DFT results

## ScInAlN3 in P3m1, (11-20) surface, 9.4 Å film
PET-MAD-S 1.6 (machine-learned potential) results
E_surf: 2.28 J/m²

## PdNi in R-3m, (10-10) surface, 3.9 Å film
GGA-PBE results
E_surf: 1.66 J/m²

## perovskite BaZrS3 in Pnma, (100) surface, 7.1 Å film
r²SCAN results
E_surf: 0.54 J/m²

## InTlLi5 in R3m, rhombohedral, (11-20) surface plane, 11.4 Å film
DFT-LDA results
E_surf: 0.77 J/m²

## fluorite-type PtAl2 in Fm-3m, (111) surface, 13.6 Å film
revPBE results
E_surf: 1.14 J/m²

## titanium monoselenide in Pnma, orthorhombic, (001) surface plane, 9.4 Å film
PW91 results
remark: doubtful: it includes the strain energy of another functional's geometry
E_surf: 1.03 J/m²

## Hg2SSe in Pmc21, (110) surface, 11.0 Å film
DFT-LDA results
remark: doubtful: it includes the strain energy of another functional's geometry
E_surf: 0.33 J/m²

## In3AsSb2 in P-3m1, trigonal, (10-10) surface plane, 7.1 Å film
GGA-PBEsol results
E_surf: 0.52 J/m²

## Sn2Si3CGe4 in Cm, (010) surface, 3.9 Å film
r2SCAN+D3(BJ) results
remark: doubtful: it includes the strain energy of another functional's geometry
E_surf: 0.79 J/m²

## ZnBe3O4 in Amm2, orthorhombic, (010) surface plane, 10.2 Å film
GGA-PBE results
E_surf: 3.24 J/m²

## ZrCdCSe in P3m1, trigonal, (11-20) surface plane, 8.0 Å film
MACE-MPA-0 (machine-learned potential) results
E_surf: -0.30 J/m²

## rock-salt CaTe in Fm-3m, (110) surface, 6.7 Å film
PBE+D3(BJ) results
remark: doubtful: it includes the strain energy of another functional's geometry
E_surf: 0.93 J/m²